Calculated properties

With DFT (r2SCAN), we obtain for SrPbCu2As2 in P-3m1 a lowest zone-center optical phonon frequency (negative if imaginary) of 45.21 cm-1.

With PET-MAD-S 1.6 (machine-learned potential), we obtain for rhombohedral Y2InSe in R-3m a bulk modulus B of 64 GPa.

With PET-OMat-S (machine-learned potential), we obtain for tetragonal Ti4AgAl5 in P4/mmm a bulk modulus B of 107 GPa.

With MACE-MPA-0 (machine-learned potential), we obtain for tetragonal Sc2ZrZn in P4mm (remark: without LO-TO splitting) a highest optical phonon frequency at Γ of 168 cm-1.

Calculations on tetragonal Na2ZnSnTe4 in I-4 with HISS+SOC yield a mean atomic volume of 35.8 Å³ per atom.

Calculations on Y3Ru2Cd in P4/mmm with DFT (r2SCAN) yield a ρ × λ parallel to the c axis of 13.26 10⁻¹⁶ Ω m².

With DFT (r2SCAN), we obtain for tetragonal CdSiN2 in I-42d (at p = 20 GPa) a theoretical lowest direct bandgap of 3.205 eV.

With PET-OMat-S (machine-learned potential), we obtain for monoclinic Pt2Pd2CoNi3 in C2/m a Debye temperature from elastic constants of 351.3 K.